{"compound": "MoSi2-type Zr2Pd", "space_group": "I4/mmm", "method": "PET-OMAD-S (machine-learned potential)", "remark": "without LO-TO splitting", "highest Γ-point phonon frequency [1/cm]": 220}